Task: estimate the PBE result for a (101) slab of AlZr₂ in I4/mcm, No. 140 (4.2 Å thick).
Answer: work function φ 3.84 eV

Q: What does revPBE give for Br substituting for I in a sheet of YCI (1 in 8)?
A: The work function φ is 4.32 eV.

Q: What does WC give for the (110) surface of TiTaSi4 in C2/m (10.3 Å film)?
A: The work function φ is 3.45 eV.

Task: estimate the PBEsol result for a (010) slab of NbTaP₂ in Pc, No. 7 (4.7 Å thick).
Answer: work function φ 4.66 eV

Q: What does LDA give for a nanosheet of Co₃CrO₈ in R-3m, No. 166 (N = 2 layers)?
A: The work function φ is 7.85 eV.

Q: What does PBE+D3(BJ) give for a (100) slab of Mg₂Li₃ in C2/m, No. 12 (7.2 Å thick)?
A: The work function φ is 3.40 eV.

Q: What does PBEsol give for a (110) slab of TaZrC₂ in P4/mmm, No. 123 (9.2 Å thick)?
A: The work function φ is 3.42 eV.

Task: estimate the PBE result for a (110) slab of gamma AlTi (12.0 Å thick).
Answer: work function φ 4.06 eV